Computed values

Within r2SCAN ΔSCF on r2SCAN+rVV10 geometries, a surface In atom (bonded to 4 O, and to Cl of the adsorbate; 1.1 Å below the adsorbate-free surface's top heavy atom) beside intact adsorbed AlCl3 on bare a-InGaZnO4 (at a coverage of 0.86/nm²) (remark: its lab check passed, but had no case like this; one small patch, and a learned potential made the glass) is found to have a core-level In 3d5/2 binding-energy shift (relative to the substrate's own line) of 0.14 eV, an initial-state part of the In 3d5/2 shift (relative to the substrate's own line) of 0.02 eV and a final-state (screening) part of the In 3d5/2 shift (relative to the substrate's own line) of 0.12 eV.
Within B2GP-PLYP-D3(BJ)//ωB97X-D3(BJ), the gas-phase dissociative electron attachment e⁻ + In(MeCp)Me → In(MeCp)⁻ + CH3 (remark: not checked against measurements) is found to have a thermochemical threshold energy at 0 K of 0.32 eV.
Within harmonic transition-state theory on RPBE//rev-vdW-DF2, the decomposition of adsorbed Zn(acac) to adsorbed Zn and adsorbed acac on the (110) surface of molybdenum (acac: acetylacetonate) (remark: no saddle, as the path falls straight to the products; a reactant or product has no intact minimum) is found to have a log10 of the backward rate constant in s⁻¹ (300 °C, per site at unit coverages) of 8.9.
c-Si (Fd-3m) at a substitutional Ga doping level of 9.2×10²⁰ cm⁻³ (atomic fraction 1.85%) (periodic neutral impurities, r2SCAN lattice of the undoped host, spin-orbit coupling neglected) was studied in HSE06 on r2SCAN geometries (remark: not checked against measurements), where its band velocity relative to the undoped band's (corrected for the array's band folding, at the Fermi surface) equals 1, its spectral weight kept by the unfolded band (at the Fermi surface) equals 87 %, its share of the band on Ga (at the Fermi surface) equals 8.4 % and its share of the band on the replaced atom before doping (at the Fermi surface) equals 1.9 %.
A substitutional nitrogen impurity at the oxygen site (NO) in quartz (SiO2) (P3_221, #154) (total magnetization (μB): 2 for q = +1, 1 for q = 0) was studied in HISS, where its mass-weighted displacement ΔQ between the charge states (+1/0) equals 2.26 amu^½ Å and its largest displacement of an atom between the charge states (+1/0) equals 0.28 Å.
Within transition-state theory on PBEsol with r2SCAN+rVV10's prefactor, a single W adatom on one pseudomorphic layer of Ir grown on Ru(0001) (remark: not checked against measurements; the added element's arrangement is assumed) is found to have a rate per path of hopping in the easiest direction (25 °C) of 5.2 s⁻¹, a rate per path of hopping in the easiest direction (100 °C) of 1200 s⁻¹, a rate per path of hopping in the easiest direction (250 °C) of 600000 s⁻¹ and a rate per path of hopping in the easiest direction (400 °C) of 1.9e+07 s⁻¹.
Within ωB97M(2)//PBE0-D3(BJ), the gas-phase reaction Te(OEt)2 → TeH(OEt) + MeCHO (remark: not checked against measurements) is found to have a reaction enthalpy at 298 K of 50.3 kJ/mol.
Within r2SCAN-D4//ωB97X-D3(BJ), the gas-phase dissociative ionization e⁻ + Zn(iPr) → Zn + iPr⁺ + 2 e⁻ (remark: not checked against measurements) is found to have a thermochemical threshold energy at 0 K of 7.76 eV.
Within HSE06 on r2SCAN geometries, HfO2 (P2_1/c, #14) (baddeleyite form, lattice parameters a < b < c, monoclinic angle β = 100°, under (110)[00-1] shear stress only) (remark: the same calculation in r2SCAN missed its lab check) is found to have an ideal shear strength (estimated at r2SCAN's peak strain) of 7.85 GPa.
Within RPBE on r2SCAN+rVV10 geometries, Al adatom on freestanding 1H-MoS2 (monolayer) with one Mo atom substituted by Nb (remark: the same calculation in r2SCAN+rVV10 missed its lab check) is found to have a binding energy (at its deepest site, against the free atom, positive if bound) of 3.00 eV, an energy relative to the free atom (at the transition state for passing through) of 2.21 eV, an energy relative to an adatom on the pristine sheet (at its deepest site) of -2.01 eV and an energy relative to an adatom on the pristine sheet (at the transition state for passing through) of 3.20 eV.
Within r2SCAN on r2SCAN+rVV10 geometries, an O atom (bonded to C and Hf; accepting an H bond from N; one of 3 alike) of intact adsorbed Hf(OMe)4 on a-Si3N4 with 4.3 NH2/nm² and 4.3 NH/nm² (at a coverage of 0.86/nm²) (remark: one small patch, and a learned potential made the glass; the surface is metastable, as it has a lower form) is found to have a Bader charge of O (ground state) of -1.24 e, a Bader charge of O (with the core hole, counting its charge) of -0.71 e, an adsorbate's gain of Bader electrons with the core hole (which overstates the charge transfer) of 0.14 and a range of the initial-state O 1s shifts over the like atoms (highest less lowest) of 0.18 eV.
Within r2SCAN+rVV10, the reaction C3H7Cl2Si* + H2O → C3H8Cl2Si + OH* at a full inhibitor layer of trichloro(propyl)silane (bound by Si(nPr)Cl3 → SiC3H7Cl2* + Cl*; 2.0 per nm²) on bare Cu(111) surface (1.48 nm² of surface per supercell) is found to have a H-Si distance at the transition state (a bond that the reaction forms) of 1.73 Å, a O-H distance at the transition state (a bond that the reaction breaks) of 1.39 Å, a Si-Cu distance at the transition state (a bond that the reaction breaks, shortest of 3) of 2.49 Å, a Si-Cu distance at the transition state (a bond that the reaction breaks, longest of 3) of 3.16 Å, a Cl-Cu distance at the transition state (a bond that the reaction breaks, shorter of two) of 2.59 Å and a Cl-Cu distance at the transition state (a bond that the reaction breaks, longer of two) of 2.66 Å.
w-GaN:Sc with Sc at 33.3% of cation sites ((0001) film, -1% biaxial strain, one Ga32Sc16N48 SQS, lowest-barrier unconstrained switching path found, 48 f.u.) was studied in r2SCAN meta-GGA (remark: not checked against measurements), where its switching barrier equals 84.9 meV per formula unit.
An isolated 1.33 nm thick (100) slab of Rh (Fm-3m, #225) (conduction along [001] at 300 K, 7 atomic planes thick) was studied in PBEsol on rescaled r2SCAN geometries (remark: not checked against measurements), where its ballistic conductance per width (Fermi level shifted by -0.2 eV) equals 33.7 G₀/nm, its ballistic conductance per width (Fermi level shifted by -0.1 eV) equals 33.2 G₀/nm, its ballistic conductance per width (Fermi level shifted by +0.1 eV) equals 33.1 G₀/nm and its ballistic conductance per width (Fermi level shifted by +0.2 eV) equals 33.8 G₀/nm.
the gas-phase reaction Si(CH3)3(OCH(CH2N(CH3)2)(CH3)) → CH3CHCHN(CH3)CH3 + Si(CH3)3(OH) was studied in RPBE//PBE0-D3(BJ) (remark: the same calculation in ωB97M-V missed its lab check on main-group barriers), where its activation enthalpy at 298 K (one step) equals 206.5 kJ/mol.
A Ga atom (bonded to 6 O; 2.89 Å from the defect) at interstitial H (charge +1; as a hydroxyl; nearest metals Ga at 2.3 Å, Ga at 2.6 Å, Ga at 2.6 Å, Ga at 2.7 Å and Ga at 2.9 Å) in amorphous In-Ga oxide (In:Ga = 1:5) was studied in r2SCAN meta-GGA (remark: such values missed their lab check; a learned potential made the glass), where its quadrupole coupling C_Q of ⁷¹Ga equals -8.3 MHz and its field-gradient asymmetry η equals 0.50.
Within ωB97M-V/SMD//B3LYP-D4 with 12 explicit outer waters, the aqueous species Ga(C4H4O4)(H2O)5⁺ (octahedral, singlet, ligand bound by 1 carboxyl O; ligand, in any protonation state: succinate) is found to have a total intrinsic atomic orbital charge on the outer waters of 0.34 e.
Within LAK on r2SCAN geometries, an O atom (neighbours Ga at 1.86 Å (which has 4 O), Ga at 1.92 Å (4 O), Ga at 1.99 Å (5 O); 2.9 Å from the defect) at an O vacancy (charge +1; the missing O was bonded to 3 Ga; nearest metals Ga at 1.7 Å, Ga at 2.0 Å, Ga at 2.3 Å, Ga at 3.3 Å and Ga at 3.3 Å) in amorphous form of Ga2O3 (remark: a learned potential made the glass; this form is never the stable one in HSE06) is found to have a net s spin on the atom (in its PAW sphere) of 0.007 electrons and a net p spin on the atom (in its PAW sphere) of 0.049 electrons.
Within DFT-LDA, Y/W co-substituted rutile TiO2 (2 Y and 1 W per 8 f.u., each replacing one Ti) (clamped single-domain crystal at 0 K, lowest-energy atomic arrangement found, optimized at zero stress, space group Imm2, referred to ideal rutile axes a ≤ b) (remark: the same calculation in r2SCAN+rVV10 missed its lab check; the cell is polar, so this may be a frozen ferroelectric's response; undoped rutile TiO2 comes out much too soft) is found to have a lowest principal static permittivity of 20.2, a middle principal static permittivity of 46.9 and a highest principal static permittivity of 68.5.
A substitutional copper impurity at the nickel site (CuNi) in NiAl (Pm-3m, #221) was studied in optB86b-vdW on r2SCAN geometries (remark: not checked against measurements), where its solution energy (against bulk Cu and bulk Ni) equals 0.80 eV.
Within rev-vdW-DF2, an ordered monolayer of the carboxylic acid C9H18O2 (R-COOH → RCOO* + ½ H2, R = octyl) on pristine Au(111) (remark: this kind of calculation missed its lab check; without the herringbone reconstruction) is found to have a packing density with the lowest energy per molecule (out of 3.92, 4.58 and 5.49) of 5.49 molecules/nm².
the S + Ba system (two neutral atoms in free space) (lowest-lying state found, unrestricted orbitals) was studied in scalar-relativistic r2SCAN, where its expectation value of S² (0.25 Å apart) equals 6.00, its expectation value of S² (0.3 Å apart) equals 2.65, its expectation value of S² (0.35 Å apart) equals 0.00, its expectation value of S² (0.4 Å apart) equals 0.00, its expectation value of S² (0.45 Å apart) equals 0.00 and its expectation value of S² (0.5 Å apart) equals 2.01.
As substituting for Ga at the Ga core of a 90° Shockley partial in GaAs (F-43m, #216) (Burgers vector 1/6⟨112⟩, line along ⟨110⟩, glide plane (111), core structure: glide set, with the double-period reconstruction, one defect per 16.0 Å of line) was studied in HSE06 on r2SCAN geometries (remark: the same calculation in r2SCAN missed its lab check in Si; includes the potential of a charged line, which depends on the cell), where its binding energy to the dislocation (positive if they attract, Fermi level 0.45 eV above the valence band) equals 1.88 eV and its binding energy to the dislocation (positive if they attract, Fermi level 1.19 eV above the valence band) equals 1.19 eV.
Within HSE06 on r2SCAN geometries, an O atom (neighbours Ga at 1.91 Å (which has 5 O), In at 2.04 Å (5 O), In at 2.19 Å (6 O); 3.23 Å from the defect) at an O vacancy holding one H (charge -1; as H on metal; the missing O was bonded to 3 In; nearest metals In at 2.1 Å, In at 2.1 Å, In at 2.2 Å, Ga at 3.3 Å and In at 3.3 Å) in a-InGaZnO (In:Ga:Zn = 2:1:2) (remark: such values missed their lab check; a learned potential made the glass; metals trap two of the electrons, and in HSE06 such forms are almost never as stable as charge +1) is found to have a quadrupole coupling C_Q of ¹⁷O of 5.15 MHz and a field-gradient asymmetry η of 0.84.